DFT results

Q: What does MS-PBEl give for Au₄SnSb (P4/mmm, No. 123)?
A: The density of states N(E) averaged over approximately EF ± 0.2 eV is 0.303 states/eV per atom.

Task: estimate the DFT-r2SCAN result for fcc Ca (Fm-3m, No. 225) (+3% uniaxial strain along [111], other dimensions held).
Answer: density of states N(E) averaged over approximately EF ± 0.2 eV 1.163 states/eV per atom, mean Fermi velocity ⟨vF⟩ 4.646 10⁵ m/s, direction-averaged Drude plasma frequency 4.703 eV, Drude ħω_p (ab-plane component) 4.777 eV, intraband plasma frequency ωp (E ∥ c) 4.550 eV and (ρλ)_avg over directions 12.90 10⁻¹⁶ Ω m²

Task: estimate the DFT-HSE06 result for Ta₆MoRh (Cmmm, No. 65) (on the lattice of V6MoRh).
Answer: density of states N(E) averaged over approximately EF ± 0.2 eV 0.382 states/eV per atom

Task: estimate the r2SCAN-L result for VO (P4/nmm) (+0.75% shear strain between [100] and [001]).
Answer: density of states N(E) averaged over approximately EF ± 0.2 eV 0.714 states/eV per atom, mean Fermi velocity ⟨vF⟩ 3.552 10⁵ m/s, energy relative to the unstrained structure -0.065 meV/atom and shearing stress -0.090 GPa

Q: What does AM05 give for LaAuGa₂ (R-3m, No. 166) (+3% biaxial strain in the (0001) plane)?
A: The density of states N(E) averaged over approximately EF ± 0.2 eV is 0.442 states/eV per atom, the mean Fermi velocity ⟨vF⟩ is 5.237 10⁵ m/s, the energy relative to the unstrained structure is 18.28 meV/atom and the average in-plane normal stress (+ tensile, − compressive) is 4.434 GPa.

Task: estimate the DFT-HSE06 result for TaNbMo2 (C2/m).
Answer: density of states N(E) averaged over approximately EF ± 0.2 eV 0.606 states/eV per atom and mean Fermi velocity ⟨vF⟩ 7.245 10⁵ m/s

Task: estimate the MS2 result for TaO₂ (P4₂/mnm, No. 136) (on the lattice of VO2).
Answer: density of states N(E) averaged over approximately EF ± 0.2 eV 0.415 states/eV per atom

Q: What does optB86b-vdW give for Nb₅Ni (Cmmm, No. 65) (at 20 GPa)?
A: The density of states N(E) averaged over approximately EF ± 0.2 eV is 0.919 states/eV per atom.

Q: What does BEEF-vdW give for Pt₂InSn (P4/mmm, No. 123) (on the lattice of Rh2InSn)?
A: The density of states N(E) averaged over approximately EF ± 0.2 eV is 0.328 states/eV per atom and the mean Fermi velocity ⟨vF⟩ is 8.534 10⁵ m/s.

Q: What does v2-sregTM give for HfVCSi (Pmn2₁, No. 31)?
A: The density of states N(E) averaged over approximately EF ± 0.2 eV is 0.607 states/eV per atom.

Task: estimate the OFR2 result for Lu₃FeSb (Pm-3m, No. 221).
Answer: density of states N(E) averaged over approximately EF ± 0.2 eV 1.019 states/eV per atom

Task: estimate the DFT (LDA) result for Zr₃CdC (Pm-3m, No. 221).
Answer: density of states N(E) averaged over approximately EF ± 0.2 eV 0.528 states/eV per atom

Q: What does DFT-HSE06 give for LaYAl2 (Amm2)?
A: The density of states N(E) averaged over approximately EF ± 0.2 eV is 0.565 states/eV per atom and the mean Fermi velocity ⟨vF⟩ is 2.867 10⁵ m/s.

Q: What does BEEF-vdW give for LaZnAl3 (I-4m2)?
A: The density of states N(E) averaged over approximately EF ± 0.2 eV is 0.311 states/eV per atom.

Q: What does DFT-r2SCAN give for TaNbSiC₃ (P3m1, No. 156)?
A: The density of states N(E) averaged over approximately EF ± 0.2 eV is 0.442 states/eV per atom.

Task: estimate the HSEsol result for NiCuSb₂ (P-3m1, No. 164) (+2% biaxial strain in the (11-20) plane, other dimensions held).
Answer: density of states N(E) averaged over approximately EF ± 0.2 eV 0.277 states/eV per atom, mean Fermi velocity ⟨vF⟩ 9.409 10⁵ m/s, energy relative to the unstrained structure 10.23 meV/atom and average in-plane normal stress (+ tensile, − compressive) 4.294 GPa

Task: estimate the optB86b-vdW result for MoNiSi (Imma, No. 74) (on the lattice of MoNiGa).
Answer: density of states N(E) averaged over approximately EF ± 0.2 eV 0.687 states/eV per atom

Q: What does DFT-PBEsol give for Mg3PtAl3Si2 (P-62m)?
A: The density of states N(E) averaged over approximately EF ± 0.2 eV is 0.216 states/eV per atom, the Hill-averaged shear modulus GH is 49.20 GPa, the modulus of elasticity (Hill average) is 125.2 GPa, the elastic stiffness coefficient c11 is 158.5 GPa, the elastic stiffness coefficient c12 is 50.22 GPa and the elastic stiffness coefficient c13 is 65.03 GPa.

Task: estimate the HISS result for Zr₅Zn (P-62m, No. 189) (+0.75% shear strain between [1-100] and [11-20]).
Answer: density of states N(E) averaged over approximately EF ± 0.2 eV 0.494 states/eV per atom, energy relative to the unstrained structure 0.230 meV/atom and shearing stress 0.431 GPa

Q: What does AM05 give for CoSi (Pnma, No. 62)?
A: The density of states N(E) averaged over approximately EF ± 0.2 eV is 0.545 states/eV per atom.

Task: estimate the WC result for Cs₂ZnF₅ (P4/mmm, No. 123) (+2% biaxial strain in the (001) plane, other dimensions held) (remark: doubtful: the average over energy may be far from the value at the Fermi level itself, and can even change the other way).
Answer: density of states N(E) averaged over approximately EF ± 0.2 eV 0.885 states/eV per atom

Task: estimate the LDA (VWN) result for TiPt2Se6 (P-3m1) (at 6 GPa).
Answer: density of states N(E) averaged over approximately EF ± 0.2 eV 0.283 states/eV per atom

Task: estimate the DFT-r2SCAN result for rock-salt InTe.
Answer: density of states N(E) averaged over approximately EF ± 0.2 eV 0.480 states/eV per atom and mean Fermi velocity ⟨vF⟩ 9.460 10⁵ m/s

Q: What does DFT-PBEsol give for Mo₆RhNi (Pm-3, No. 200)?
A: The density of states N(E) averaged over approximately EF ± 0.2 eV is 1.199 states/eV per atom, the Hill-averaged shear modulus GH is 103.2 GPa, the modulus of elasticity (Hill average) is 275.5 GPa, the elastic stiffness coefficient c11 is 510.3 GPa, the elastic stiffness coefficient c12 is 160.7 GPa and the elastic stiffness coefficient c44 is 71.52 GPa.

Task: estimate the DFT-r2SCAN result for Ti₂CuPdAl₂ (C2/m, No. 12).
Answer: density of states N(E) averaged over approximately EF ± 0.2 eV 0.574 states/eV per atom, electron spin polarization in an energy window around EF 7.57 % and highest spin moment of any atom 1.068 Bohr magnetons

Task: estimate the r2SCAN+SOC result for beta-WB (Cmcm) (+1% uniaxial strain along [001], other dimensions held).
Answer: density of states N(E) averaged over approximately EF ± 0.2 eV 0.381 states/eV per atom, mean Fermi velocity ⟨vF⟩ 6.632 10⁵ m/s, energy relative to the unstrained structure 1.757 meV/atom and uniaxial stress (tension positive) 5.519 GPa

Task: estimate the DFT-HSE06 result for YZn₂Si₂ (C2/m, No. 12).
Answer: density of states N(E) averaged over approximately EF ± 0.2 eV 0.289 states/eV per atom

Q: What does DFT-r2SCAN give for Zr₂N (R-3m, No. 166)?
A: The density of states N(E) averaged over approximately EF ± 0.2 eV is 0.703 states/eV per atom, the mean Fermi velocity ⟨vF⟩ is 3.926 10⁵ m/s, the direction-averaged Drude plasma frequency is 4.618 eV, the Drude ħω_p (ab-plane component) is 4.466 eV, the intraband plasma frequency ωp (E ∥ c) is 4.908 eV and the (ρλ)_avg over directions is 10.46 10⁻¹⁶ Ω m².

Q: What does DFT (LDA) give for Zr₄Cu₃In (P4/mmm, No. 123)?
A: The density of states N(E) averaged over approximately EF ± 0.2 eV is 0.964 states/eV per atom.

Task: estimate the DFT-HSE06 result for AsTe₃ (P4/mmm, No. 123).
Answer: density of states N(E) averaged over approximately EF ± 0.2 eV 0.442 states/eV per atom and mean Fermi velocity ⟨vF⟩ 14.90 10⁵ m/s

Q: What does DFT (LDA) give for Mo₂GaC MAX phase (P6₃/mmc, No. 194) (-2% uniaxial strain along [1-100])?
A: The density of states N(E) averaged over approximately EF ± 0.2 eV is 0.560 states/eV per atom.

Q: What does r2SCAN+rVV10 give for Ir₂Au (Fd-3m, No. 227)?
A: The density of states N(E) averaged over approximately EF ± 0.2 eV is 1.035 states/eV per atom, the electron spin polarization in an energy window around EF is -51.44 % and the highest spin moment of any atom is 0.662 Bohr magnetons.